Simulation summary

ZB gallium arsenide, O(As) defect, net charge -1, off-centre O in the optimised geometry by HSE06 (remark: from a small supercell, whose images affect the defect strongly) => length of each of the 2 shortest O–Ga contacts, counting neighbors of O and of its unrelaxed position 1.95 Å, spring constant for stretching between oxygen and each of the 2 closest gallium atoms adjacent to it or to its initial position 6.5 eV/Å², 3rd shortest O–Ga distance, counting neighbors of O and of its unrelaxed position 2.03 Å, radial force constant for the 3rd shortest O–Ga contact (counting Ga atoms neighbouring O or its unrelaxed site) 3.5 eV/Å², d(O–Ga) for the 4th closest Ga atom among the neighbours of O and of its initial site 3.15 Å, longitudinal spring constant between oxygen and its 4th nearest gallium atom among the neighbors of its relaxed and initial positions 0.2 eV/Å²
β-Ga2O3 (C2/m), fourfold O site by PBEsol => nearest-neighbor O–Ga distance 1.87 Å, O–Ga stretching force constant for the nearest Ga atom 9.6 eV/Å², O–Ga distance to the 2nd nearest Ga atom 2.02 Å, O–Ga stretching force constant for the 2nd nearest Ga atom 3.2 eV/Å², O–Ga distance (3rd to 4th nearest Ga atoms) 2.08 Å, O–Ga bond-stretching force constant k (3rd–4th closest Ga atoms) 1.2 eV/Å²